HISS gives model 2 of the a-SiO<sub>2</sub>/a-InGaZnO<sub>4</sub> interface with a nearby O vacancy and added Cl (3.2 angstroms inside the InGaZnO<sub>4</sub> (amorphous) from interface 1) (remark: one site in one model; shallow levels aren't counted) a charge state stable throughout the band gap of amorphous InGaZnO<sub>4</sub> of 1 e.